The etch step (*Ge)2(*GeH)GeH + Br(g) → (*Ge)2(*GeH)Ge• + HBr(g) (Br• taking H) on (100) germanium with a 2×1 dimer reconstruction and every dimer atom singly H-terminated (in-plane cell area of 1.28 nm²) was studied in RPBE//r²SCAN+rVV10 (remark: not checked against measurements; a state is metallic, and so sensitive to the k-mesh; the gas has taken charge in one state, which semilocal DFT tends to put too low; without the halogen atom's spin-orbit coupling), where its E$_{ads}$ = E(surface + reactant) − E(surface) − E(reactant) equals -1.04 eV.